Computed values

beta-manganese pyrovanadate by DFT-HSE06 => ΔE<sub>f</sub> -2.34 eV atom⁻¹
Sb<sub>2</sub>TeSe<sub>2</sub> (space group C2/m) by DFT-r2SCAN => ΔE<sub>f</sub> -0.23 eV atom⁻¹
Mg<sub>2</sub>Ga<sub>2</sub>Te<sub>5</sub> (space group P-3m1) by r2SCAN+rVV10 => ΔE<sub>f</sub> -0.65 eV atom⁻¹
Rh3Ge (space group I4/mcm) by DFT-r2SCAN => ΔE<sub>f</sub> -0.31 eV atom⁻¹
Fe<sub>3</sub>Co<sub>4</sub>Ge (space group P4/mmm) by DFT-r2SCAN => ΔE<sub>f</sub> -0.21 eV atom⁻¹
Sr<sub>2</sub>Mn(PO<sub>4</sub>)(P<sub>2</sub>O<sub>7</sub>) (space group P2<sub>1</sub>/c) by r2SCAN+U => ΔE<sub>f</sub> -2.85 eV atom⁻¹
ordered In<sub>0.125</sub>Ga<sub>0.875</sub>N (space group Cm) by DFT-r2SCAN => ΔE<sub>f</sub> -0.55 eV atom⁻¹
Al<sub>2</sub>GeSe (space group I-42d) by DFT-r2SCAN => ΔE<sub>f</sub> -0.44 eV atom⁻¹
RbNiH<sub>3</sub> (space group P6<sub>3</sub>/mmc) by DFT-r2SCAN => ΔE<sub>f</sub> -0.26 eV atom⁻¹
G-phase Nb<sub>6</sub>Co<sub>16</sub>Ge<sub>7</sub> by DFT-r2SCAN => ΔE<sub>f</sub> -0.21 eV atom⁻¹
CaCu<sub>3</sub>Ge<sub>4</sub>O<sub>12</sub> (space group Im-3) by r2SCAN+U => ΔE<sub>f</sub> -1.74 eV atom⁻¹
Ti6GaC4 (space group Cmcm) by DFT-r2SCAN => ΔE<sub>f</sub> -0.90 eV atom⁻¹
Nb<sub>3</sub>NiSi<sub>3</sub> (space group C2/m) by DFT-r2SCAN => ΔE<sub>f</sub> -0.69 eV atom⁻¹
Ba3In2WO9 (space group P-3m1) by r2SCAN+rVV10 => ΔE<sub>f</sub> -2.68 eV atom⁻¹
CsLuCdTe<sub>3</sub> (space group Cmcm) by DFT-r2SCAN => ΔE<sub>f</sub> -1.25 eV atom⁻¹
SrLaIn (space group Pnma), no spin by DFT-r2SCAN => ΔE<sub>f</sub> -0.50 eV atom⁻¹